At the rev-vdW-DF2 level, SiBrN(CH₃)₂* dissociation into N(CH₃)₂* + SiBr* on the silicon-terminated (210) surface of HfSi (b < c < a setting) shows a TS N···Si distance (bond cleavage) of 2.82 angstrom, a transition-state imaginary-mode wavenumber with immobile slab atoms, sign dropped of 77 cm-1, a q_Bader(ads) at the TS of -0.90 e and a zero-point energy contribution to the forward activation barrier of -0.05 eV. According to rev-vdW-DF2, the reaction SiH3N(C(CH3)(NCH(CH3)2))(CH(CH3)2)* → iPr-amd* + SiH3* on Cu(111) (iPr-amd: N,N'-diisopropylacetamidinate) has a TS N···Si distance (bond cleavage) of 2.50 angstrom, a transition-state imaginary-mode wavenumber with immobile slab atoms, sign dropped of 225 cm-1, a q_Bader(ads) at the TS of -0.32 e and a zero-point energy contribution to the forward activation barrier of -0.03 eV.